Ag2Zn3Al3 (No. 155)
functional: DFT-HSE06
remark: doubtful
density of electronic states g(E) within roughly 0.2 eV on either side of the Fermi level: 0.128 states/eV per atom

RuMo3 (No. 11), under an applied pressure of 3 GPa
functional: rev-vdW-DF2
density of electronic states g(E) within roughly 0.2 eV on either side of the Fermi level: 0.943 states/eV per atom

indium bismuthide (No. 187), -2% strain applied along the [0001] axis
functional: rev-vdW-DF2
remark: doubtful: the k-mesh, or the interpolation on it, may be too coarse
density of electronic states g(E) within roughly 0.2 eV on either side of the Fermi level: 0.559 states/eV per atom

Ca2ScPd4Ge3 (No. 115)
functional: DFT (LDA)
density of electronic states g(E) within roughly 0.2 eV on either side of the Fermi level: 0.523 states/eV per atom

Ni5PbGe (No. 123)
functional: PBEsol+SOC
density of electronic states g(E) within roughly 0.2 eV on either side of the Fermi level: 0.254 states/eV per atom

Sr2MnReO6 (No. 225), under an applied pressure of 8 GPa
functional: LAK
remark: doubtful
density of electronic states g(E) within roughly 0.2 eV on either side of the Fermi level: 0.357 states/eV per atom
spin polarization around the Fermi energy: -18.72 %
largest atomic spin magnetic moment: 3.228 Bohr magnetons

MgZr3As (No. 221)
functional: DFT-HSE06
density of electronic states g(E) within roughly 0.2 eV on either side of the Fermi level: 0.537 states/eV per atom

ordered CdS0.25Se0.75 (No. 123)
functional: DFT (LDA)
density of electronic states g(E) within roughly 0.2 eV on either side of the Fermi level: 0.301 states/eV per atom

Sr2Pd2Al (No. 43), (001) biaxial strain, ε = +1%
functional: DFT-PBEsol
density of electronic states g(E) within roughly 0.2 eV on either side of the Fermi level: 0.537 states/eV per atom
ΔE vs. the undeformed cell: 1.257 meV/atom
mean in-plane normal stress in the tension-positive convention: 0.979 GPa

CaSnS3 (No. 221), under an applied pressure of 12 GPa
functional: DFT (LDA)
density of electronic states g(E) within roughly 0.2 eV on either side of the Fermi level: 0.318 states/eV per atom
G_Hill: 38.53 GPa
aggregate Young's modulus Y (VRH): 104.5 GPa
elastic stiffness constant C11: 244.9 GPa
elastic stiffness constant C12: 59.91 GPa
elastic stiffness constant C44: 19.43 GPa

BaSnAs (No. 11)
functional: DFT-r2SCAN
remark: doubtful
density of electronic states g(E) within roughly 0.2 eV on either side of the Fermi level: 0.447 states/eV per atom

Cr3Au (No. 223)
functional: LDA (VWN)
density of electronic states g(E) within roughly 0.2 eV on either side of the Fermi level: 1.165 states/eV per atom